Calculated properties

Calculations on BaLaIr2Ge2 (space group P4mm, #99) with DFT (LDA) yield a density of states within about 0.2 eV of the Fermi energy of 0.580 states/eV per atom. Calculations on Mo3As (space group Pm-3n, #223) (on the lattice of Nb3As) with DFT (LDA) (remark: doubtful) yield a density of states within about 0.2 eV of the Fermi energy of 0.796 states/eV per atom. With optB88-vdW, we obtain for AgIn2Ga (space group Cm, #8) (on the lattice of AgIn2Sn) a density of states within about 0.2 eV of the Fermi energy of 0.408 states/eV per atom and a mean carrier speed at the Fermi energy of 9.554 10⁵ m/s. With PBEsol+SOC, we obtain for Tl2VF6 (space group Fm-3m, #225) (+1.6% uniaxial strain along [111], other dimensions held) (remark: doubtful: the average over energy may be far from the value at the Fermi level itself, and can even change the other way) a density of states within about 0.2 eV of the Fermi energy of 0.868 states/eV per atom. Calculations on WNiCu2 (space group P4mm, #99) with DFT-r2SCAN yield a density of states within about 0.2 eV of the Fermi energy of 0.598 states/eV per atom and a mean carrier speed at the Fermi energy of 4.332 10⁵ m/s. With PBEsol+U, we obtain for cubic perovskite BaMoO3 (+3.6% biaxial strain in the (001) plane) a density of states within about 0.2 eV of the Fermi energy of 0.429 states/eV per atom, an E_strained − E_unstrained of 30.76 meV atom⁻¹ and an average in-plane stress (σxx + σyy)/2 (tensile > 0) of 10.63 GPa. Calculations on MgTiNi2 (space group Fm-3m, #225) with LDA (VWN) yield a density of states within about 0.2 eV of the Fermi energy of 0.822 states/eV per atom and a mean carrier speed at the Fermi energy of 3.801 10⁵ m/s. Calculations on Ta3Ga (space group Pm-3n) with DFT (LDA) yield a density of states within about 0.2 eV of the Fermi energy of 1.385 states/eV per atom. With DFT-r2SCAN, we obtain for Pd5Cu (space group P4/mmm) a density of states within about 0.2 eV of the Fermi energy of 1.695 states/eV per atom. Calculations on FeSi2 (space group Fm-3m, #225) (+1% biaxial strain in the (111) plane) with GW (G0W0 from PBE) yield a density of states within about 0.2 eV of the Fermi energy of 0.916 states/eV per atom and a mean carrier speed at the Fermi energy of 3.965 10⁵ m/s. Calculations on L21 NbRu2Al (+1.5% biaxial strain in the (001) plane) with DFT (LDA) yield a density of states within about 0.2 eV of the Fermi energy of 0.086 states/eV per atom, an E_strained − E_unstrained of 8.915 meV atom⁻¹ and an average in-plane stress (σxx + σyy)/2 (tensile > 0) of 7.005 GPa. Calculations on Ta3Rh5 (space group Amm2, #38) (on the lattice of Mo3Rh5) with DFT-PBEsol (remark: doubtful: the average over energy may be far from the value at the Fermi level itself, and can even change the other way) yield a density of states within about 0.2 eV of the Fermi energy of 0.755 states/eV per atom. Calculations on Nb6InBi (space group Pm-3, #200) with vdW-DF3-opt1 yield a density of states within about 0.2 eV of the Fermi energy of 1.340 states/eV per atom. Calculations on Cu2Sn3 (space group P-3m1) with r2SCAN+SOC yield a density of states within about 0.2 eV of the Fermi energy of 0.383 states/eV per atom. With r2SCAN+SOC, we obtain for BaRh3B2 (space group P6/mmm) a density of states within about 0.2 eV of the Fermi energy of 0.295 states/eV per atom. With DFT-PBEsol, we obtain for VZn3 (space group Fm-3m, #225) a density of states within about 0.2 eV of the Fermi energy of 0.741 states/eV per atom, a mean carrier speed at the Fermi energy of 3.037 10⁵ m/s, a degree of spin polarisation around EF of 61.44 %, a G_Hill of 39.86 GPa, a polycrystalline Young's modulus (Hill) of 107.2 GPa and a ν (Hill average) of 0.344.